First-principles data

| Compound | Space group | Case | Method | Remark | Rigid ΔW_sep per H atom (doped minus pure crystal) [eV] |
|---|---|---|---|---|---|
| SiC | P6_3mc, hexagonal | (0001) cleavage with H occupying interstitial sites on the fracture plane, 4H polytype, 6.1 H per nm² or 1 per 2 primitive cells of the plane, neutral cell, cut between atomic planes 1.89 Å apart, with Si outermost on one side and C on the other | r²SCAN | not checked against measurements; may depend on the slab's thickness | -4.32 |